| Formula | Space group | Case | Method | Remark | Result |
|---|---|---|---|---|---|
| Au3Cu2 | P-3m1 | +2.4% uniaxial strain along [11-20] | EAM (force field) | - | energy relative to the unstrained cell 0.275 meV/atom; uniaxial stress, positive in tension 0.402 GPa |
| ordered Ge₁.₅Si₁.₅C | Pmm2, #25 | -3.6% uniaxial strain parallel to [001] | GFN1-xTB (tight binding) | - | energy relative to the unstrained cell 7.861 meV/atom; uniaxial stress, positive in tension -4.123 GPa |
| CBrN | Pmmn, #59 | (010) plane strained biaxially by +1.6% | rVV10 | - | energy relative to the unstrained cell 1.427 meV/atom; mean in-plane stress, positive in tension 0.626 GPa |
| ordered Hf₀.₂₅Ti₀.₇₅O₂ | Immm, #71 | -0.8% uniaxial strain parallel to [100] | PET-MAD-S 1.6 (machine-learned potential) | - | energy relative to the unstrained cell 0.855 meV/atom; uniaxial stress, positive in tension -3.113 GPa |
| wurtzstannite copper cadmium germanium sulfide | - | (010) plane strained biaxially by +0.5% | DFT (r2SCAN) | - | energy relative to the unstrained cell 0.334 meV/atom; mean in-plane stress, positive in tension 0.640 GPa |
| HfNi₂Al₅ intermetallic | I4/mmm, #139 | (001) plane strained biaxially by -4.5% | CHGNet 0.3.0 (machine-learned potential) | - | energy relative to the unstrained cell 17.67 meV/atom; mean in-plane stress, positive in tension -5.347 GPa |
| yttrium tungsten fluoride (YWF₆) | Fm3̄m, #225 | (001) plane strained biaxially by -0.5% | CHGNet 0.3.0 (machine-learned potential) | - | energy relative to the unstrained cell 0.568 meV/atom; mean in-plane stress, positive in tension -0.897 GPa |
| ordered Mg₂Sn₀.₅Si₀.₅O₄ | P3m1, #156 | -1% uniaxial strain parallel to [11̄00] | PET-OMAD-S (machine-learned potential) | - | energy relative to the unstrained cell 0.342 meV/atom; uniaxial stress, positive in tension -1.030 GPa |
| β-MoSi2 | P6222 | +3% uniaxial strain along [0001] | SevenNet-0 (machine-learned potential) | - | energy relative to the unstrained cell 1.822 meV/atom; uniaxial stress, positive in tension 1.254 GPa |
| Bi4As2Se3 | P-3m1 | -1.5% uniaxial strain along [1-100] | r2SCAN+D3(BJ) | - | energy relative to the unstrained cell 1.618 meV/atom; uniaxial stress, positive in tension -1.210 GPa |
| ordered Cs₂Tl₂Te₂Se₀.₅S₀.₅ | P1̄, #2 | (001) plane strained biaxially by -1.5% | PET-OMat-S+D3(BJ) (machine-learned potential) | - | energy relative to the unstrained cell 0.692 meV/atom; mean in-plane stress, positive in tension -0.170 GPa |
| ordered Ga₀.₂₅Al₀.₇₅As₀.₂₅Sb₀.₇₅ | P3m1, #156 | (101̄0) plane strained biaxially by +1% | PET-OMAD-S (machine-learned potential) | - | energy relative to the unstrained cell 1.850 meV/atom; mean in-plane stress, positive in tension 1.064 GPa |
| BaFe4O7 | P63/m | +1.5% uniaxial strain along [1-100] | rigid-ion Morse (force field) | not the ground state | energy relative to the unstrained cell 1.233 meV/atom; uniaxial stress, positive in tension 2.038 GPa |
| Sc4TiCd5 | P4/mmm | -1% biaxial strain in the (110) plane | PET-OMat-S (machine-learned potential) | - | energy relative to the unstrained cell 2.084 meV/atom; mean in-plane stress, positive in tension -1.571 GPa |
| Ag₅SbS₄ | C2/m, #12 | +2% uniaxial strain parallel to [100] | DFT (PBEsol) | - | energy relative to the unstrained cell 1.554 meV/atom; uniaxial stress, positive in tension 1.295 GPa |
| scandium carbide (Sc₅C) | R3̄m, #166 | shear strain of +1.5% between the [112̄0] and [11̄00] directions | MACE-MPA-0 (machine-learned potential) | - | energy relative to the unstrained cell 0.700 meV/atom; shear stress 0.704 GPa |